Simulation summary

Within HSE06 ΔSCF on r2SCAN+rVV10 geometries, an F atom (bonded to Mo; F-Mo 1.83 Å; one of 2 alike) of intact adsorbed MoF6 on hydroxylated anatase TiO2(001) surface (4.7 terminal OH/nm²) (adsorbed at an areal density of 0.78/nm²) (remark: not checked against measurements; the real surface's full reconstruction is left out; at best metastable, as a reacted form is lower) is found to have a F 1s core-level shift (CLS) from the line of F bound to Mo in gas-phase MoF6 of -2.03 eV.
Within HSE06 ΔSCF on r2SCAN+rVV10 geometries, an F atom (in F4P; bonded to P; F-P 1.59 Å; one of 2 alike) of reacted PF5 (split into F4HOP (with OH from the slab, with no bond to the surface) and F (on Al)) on hydroxylated α-Al2O3 (0001) facet with bridge-bonded OH at a surface concentration of 15.3/nm² (adsorbed at an areal density of 0.73/nm²) (remark: not checked against measurements; other products may be lower) is found to have an EB(F 1s) minus mean EB of the 5 F bonded to P in gaseous PF5 of -3.34 eV.
Within r2SCAN ΔSCF on r2SCAN+rVV10 geometries, an F atom (bonded to B, and to Hf of the surface; F-B 1.45 Å, F-surface Hf 2.29 Å) of intact adsorbed BF3 on pristine (001) facet of m-HfO2 (adsorbed at an areal density of 0.95/nm²) (remark: not checked against measurements; the surface is metastable, as it has a lower form; partly dissociated, with a bond stretched by over 18%; at best metastable, as a reacted form is lower; a bond of the surface opens) is found to have a F 1s core-level shift (CLS) from the line of F bound to B in gas-phase BF3 of -2.61 eV, a ΔBE_initial(F 1s) vs. F bonded to B in BF3(g) of -0.30 eV and a F 1s core-level shift minus its initial-state part, relative to F bonded to B in gas-phase BF3 of -2.31 eV.
An F atom (in C4HF5; bonded to C; F-C 1.32 Å; one of 2 alike) of reacted hexafluorobutadiene (split into C4HF5 (with H from the slab, on N) and F (with no bond to the surface)) on AlN(0001) surface with 3/4 of the topmost Al atoms terminated by NH2 and the remaining 1/4 by NH3 (adsorbed at an areal density of 1.00/nm²) was studied in PBEsol ΔSCF on r2SCAN+rVV10 geometries (remark: not checked against measurements; the slab has an unscreened polarization field; other products may be lower), where its ΔEB(F 1s) relative to gas-phase C4F6, F bonded to C at 1.31 Å equals -2.82 eV.
An F atom (in F5W; bonded to W; F-W 1.87 Å) of the adsorbed product of the step O-H* + WF6 → O-WF5* + HF on hydroxylated h-La2O3(0001) with 10.0 OH nm⁻² (adsorbed at an areal density of 0.83/nm²) was studied in PBEsol ΔSCF on r2SCAN+rVV10 geometries (remark: not checked against measurements; one of several forms of this termination; the surface is metastable, as it has a lower form; the product may have lower forms; a little less sure, as it converged slowly), where its F 1s core-level shift (CLS) from the line of F bound to W in gas-phase WF6 equals -4.94 eV.
Within r2SCAN ΔSCF, Be on Si's site next to F on C's site in 4H-SiC (P63mc) (4H polytype, charge +1, on the C site with 4 Si at 1.89 Å and the Si site with 4 C at 1.89 to 1.90 Å, atom: F with 2 Si at 1.91 to 1.92 Å, part of the defect) (remark: such values missed their lab check, which had only other elements) is found to have a F 1s BE shift referenced to the fluorine-on-carbon defect with charge +1 of 0.27 eV, a F 1s initial-state CLS vs. F_C (q = +1) of 0.51 eV and a final-state screening term in ΔEB(F 1s) relative to F_C(q = +1) of -0.24 eV.
An F atom (in C4F6; bonded to C; F-C 1.34 Å; one of 3 alike) of reacted hexafluorobutadiene (inserted into a surface Ge-Si bond) on Si0.5Ge0.5(100)-(2×1), with one H on each dimer atom (coverage 0.82 per nm²) was studied in HSE06 ΔSCF on r2SCAN+rVV10 geometries (remark: not checked against measurements; one random arrangement of the alloy; other products may be lower), where its core-level F 1s binding-energy shift (relative to F bonded to C in gaseous C4F6, a weighted mean over 6 such atoms) equals -2.15 eV.
Within HSE06 ΔSCF on r2SCAN+rVV10 geometries, an F atom (bonded to W; F-W 1.84 Å; one of 2 alike) of intact adsorbed WF6 on pristine GaN(10-10) (adsorbed at an areal density of 1.01/nm²) (remark: not checked against measurements; partly dissociated, with a bond stretched by over 18%; less sure, as electrons probably drifted into a level that the hole pulls down) is found to have a F 1s core-level shift (CLS) from the line of F bound to W in gas-phase WF6 of -3.17 eV.
Within r2SCAN ΔSCF on r2SCAN+rVV10 geometries, an F atom (bonded to C; 3.6 Å above the adsorbate-free surface's top heavy atom; one of 3 alike) of intact adsorbed hexafluoroacetylacetone (enol) on pristine GaAs(110) (adsorbed at an areal density of 0.74/nm²) (remark: not checked against measurements) is found to have a core-level F 1s binding-energy shift (relative to F bonded to C in gaseous Hhfac, F-C 1.35 Å) of -2.14 eV, an initial-state part of the F 1s shift (relative to F bonded to C in gaseous Hhfac, F-C 1.35 Å) of -1.03 eV and a final-state (screening) part of the F 1s shift (relative to F bonded to C in gaseous Hhfac, F-C 1.35 Å) of -1.11 eV.
An F atom (bonded to Mo, and to In of the surface; one of 2 alike) of intact adsorbed MoF6 on clean (111) facet of bixbyite-structured In2O3 (adsorbed at an areal density of 0.56/nm²) was studied in PBEsol ΔSCF on r2SCAN+rVV10 geometries (remark: not checked against measurements; partly dissociated, with a bond stretched by over 18%; at best metastable, as a reacted form is lower; a bond of the surface opens), where its F 1s core-level shift (CLS) from the line of F bound to Mo in gas-phase MoF6 equals -4.07 eV.